Computed values

According to HSE06-D3(BJ)//r²SCAN+rVV10, a neutral Zn atom on Ga's site in clean GaAs(110), strained by −3.0% in its plane (1.27 nm² cell) (remark: r2SCAN+rVV10 missed its lab check; its electronic state is in doubt) has a segregation energy, 6th atomic layer → first (top) atomic layer (negative = favourable) of -0.03 eV, a subsurface segregation energy from layer 6 to layer 2, negative if favored of -0.01 eV, an energy change on moving the atom from the sixth layer to the third layer of 0.02 eV and an energy of the atom in the fourth layer relative to the sixth layer of -0.01 eV.
At the rev-vdW-DF2//r²SCAN+rVV10 level, a neutral Si atom on Al's site in clean AlSb(110) (1.61 nm² cell) (remark: r2SCAN+rVV10 missed its lab check) shows a segregation energy, 6th atomic layer → first (top) atomic layer (negative = favourable) of -0.56 eV, a subsurface segregation energy from layer 6 to layer 2, negative if favored of -0.30 eV, an energy change on moving the atom from the sixth layer to the third layer of -0.28 eV and an energy of the atom in the fourth layer relative to the sixth layer of -0.14 eV.
At the rev-vdW-DF2//r²SCAN+rVV10 level, a neutral Si atom on In's site in adsorbate-free InAs(110) (slab model with a 1.57 nm² lateral cell) (remark: r2SCAN+rVV10 missed its lab check; may include the trapping of the dopant's carrier) shows a segregation energy, 6th atomic layer → first (top) atomic layer (negative = favourable) of -0.17 eV, a subsurface segregation energy from layer 6 to layer 2, negative if favored of -0.14 eV, an energy change on moving the atom from the sixth layer to the third layer of -0.06 eV and an energy of the atom in the fourth layer relative to the sixth layer of -0.03 eV.
At the r²SCAN+rVV10 level, a neutral C atom on As's site in adsorbate-free GaAs(110) at an in-plane lattice strain of −3.0% (slab model with a 1.27 nm² lateral cell) (remark: this method missed its lab check) shows a segregation energy, 6th atomic layer → first (top) atomic layer (negative = favourable) of 0.51 eV, a subsurface segregation energy from layer 6 to layer 2, negative if favored of -0.08 eV, an energy change on moving the atom from the sixth layer to the third layer of 0.17 eV and an energy of the atom in the fourth layer relative to the sixth layer of -0.03 eV.
According to RPBE//r²SCAN+rVV10, a neutral Zn atom on In's site in adsorbate-free InN(101̄0) (slab model with a 1.61 nm² lateral cell) (remark: r2SCAN+rVV10 missed its lab check; may include the trapping of the dopant's carrier) has a segregation energy, 6th atomic layer → first (top) atomic layer (negative = favourable) of -0.98 eV, a subsurface segregation energy from layer 6 to layer 2, negative if favored of -0.13 eV, an energy change on moving the atom from the sixth layer to the third layer of -0.23 eV and an energy of the atom in the fourth layer relative to the sixth layer of -0.03 eV.